First-principles data

According to G0W0 from r2SCAN, orthorhombic CaTiO3 in Pnma has a hole energy at the onset of rapid impact ionization from G₀W₀ of 16.5 eV, a one-shot GW lifetime of electrons 15 eV above the bottom of the conduction band of 1.01 fs and a calculated Eg (G0W0, as used in the ionization rates) of 4.28 eV. Measurements on CaTiO3 (Pnma) find a band gap of 3.5 eV (perovskite, approximate).